crystal & space group & system & theory & remark & result \\
\hline
LuInGa$_2$N$_4$ & I$\bar{4}$, tetragonal & - & DD-r2SCANH & - & theoretical smallest direct gap 3.087 eV \\
CdHg$_4$Se$_4$Te & Imm2, orthorhombic & - & PET-OMat-S (machine-learned potential) & without LO-TO splitting & highest zone-center phonon frequency 160 cm⁻¹ \\
Al$_6$GaSb$_3$As$_4$ & R3m, rhombohedral & - & DFT-PBEsol & - & formation energy -0.2 eV per atom \\
Cu$_2$Al$_2$Te$_3$S & C2, monoclinic & at the lattice parameters of Cu$_2$Ga$_2$Te$_3$S & AM05 & - & theoretical band gap 1.1 eV \\